First-principles data

Crystal  Space group  Functional  Remark  Result
Au  Fm-3m  PBE+SOC  -  density of states within about 0.2 eV of the Fermi energy 0.295 states/eV per atom; mean magnitude of the group velocity on the Fermi surface 13.01 10⁵ m/s
In3Lu  Pm-3m  WC  -  density of states within about 0.2 eV of the Fermi energy 0.419 states/eV per atom
CSi3  P3m1  r²SCAN  -  density of states within about 0.2 eV of the Fermi energy 0.169 states/eV per atom; mean magnitude of the group velocity on the Fermi surface 4.904 10⁵ m/s
AlCu2Co  P4/mmm  GGA-PBEsol  doubtful  density of states within about 0.2 eV of the Fermi energy 0.456 states/eV per atom
inverse perovskite InSc3C  -  DFT-LDA  doubtful  density of states within about 0.2 eV of the Fermi energy 0.163 states/eV per atom
AuRu  P-6m2  r²SCAN  -  density of states within about 0.2 eV of the Fermi energy 1.485 states/eV per atom; mean magnitude of the group velocity on the Fermi surface 3.328 10⁵ m/s; Hill shear modulus 56.77 GPa; VRH Young's modulus 157.3 GPa; elastic stiffness c11 327.2 GPa; elastic stiffness c12 217.0 GPa
TaRuRhAl  P4mm  r²SCAN  -  density of states within about 0.2 eV of the Fermi energy 0.551 states/eV per atom; mean magnitude of the group velocity on the Fermi surface 4.570 10⁵ m/s; direction-averaged Drude plasma frequency 4.988 eV; basal-plane Drude plasma energy ħω_p 4.857 eV; Drude plasma energy ħω_p along the c axis 5.240 eV; bulk resistivity × MFP, directional mean 10.60 10⁻¹⁶ Ω m²
Ti3Pt  Pm-3n  GGA-PBEsol  -  density of states within about 0.2 eV of the Fermi energy 1.175 states/eV per atom; Hill shear modulus 63.03 GPa; VRH Young's modulus 168.6 GPa; elastic stiffness c11 277.1 GPa; elastic stiffness c12 120.3 GPa; elastic stiffness c44 54.46 GPa